Simulation summary

Crystal & Space group & Case & Functional & Remark & Result \\
\hline
tetragonal Nb$_{2}$TaGe$_{2}$(1 0 0) & P4/mbm & thickness t = 10.2 Å & MS0 & - & computed electronic band gap 0.0 eV \\
monoclinic ZnMgGe$_{3}$O$_{8}$ & Cm & neutral interstitial Mg, supercell size: 26 atoms & DFT-r2SCAN & doubtful: a reported test of magnetic order or of stability may not show what is said of it & largest host-atom relaxation distance 1.839 Å \\
orthorhombic SnGa$_{3}$La$_{4}$ & Pmm2 & neutral Ga vacancy (site 1 of 3), supercell size: 32 atoms & DFT-r2SCAN & - & largest host-atom relaxation distance 0.088 Å \\
rhombohedral Fe$_{3}$VZr$_{2}$ & R$\bar{3}$m & Zr-site Na, substitution level 1/8 & PBEsol+DMFT & - & largest persistent d-electron local moment in the paramagnet 0.878 μB; largest instantaneous d-shell moment m$_{inst}$ 2.016 μB \\
monoclinic SnHgCu$_{2}$S$_{2}$Se$_{2}$ & C2 & S-site P, substitution level 1/8 & r2SCAN+D3(BJ) & - & energy of substitution 1.1 eV \\
monoclinic Sn$_{2}$GaIn$_{6}$ & C2/m & neutral Sn vacancy, 27-atom supercell, referenced to the pure elements & DFT-PBEsol & - & ΔE$_{f}$ 0.5 eV \\
tetragonal Zn$_{2}$Ag$_{2}$Ca & I4/mmm & - & DFT-HSE06 & - & density of states N(E) averaged over approximately E$_{F}$ ± 0.2 eV 0.365 states/eV per atom \\
hexagonal Pd$_{6}$TiZr & P6$_{3}$/mmc & - & DFT-PBEsol & - & transverse wave speed c$_{T}$ in a polycrystalline solid 2.940 km/s; θ$_{D}$ from elastic constants 395.9 K \\
triclinic Al$_{8}$Au$_{4}$Pt$_{3}$Ag & P1 & - & DFT-HSE06 & - & computed electronic band gap 0.0 eV \\
cubic OsLaRb$_{2}$O$_{6}$ & Fm$\bar{3}$m & - & DFT-r2SCAN & - & density of states N(E) averaged over approximately E$_{F}$ ± 0.2 eV 0.455 states/eV per atom \\
monoclinic Cu$_{2}$Pd$_{5}$Sb & C2/m & neutral Cu vacancy, 32-atom supercell, referenced to the pure elements & r2SCAN+SOC & doubtful: it includes the strain energy of another functional's geometry & ΔE$_{f}$ 1.1 eV \\
monoclinic IrCaB(1 1 0) & C2/m & thickness t = 10.9 Å & PET-OMAD-S (machine-learned potential) & - & surface energy σ 1.2 J/m² \\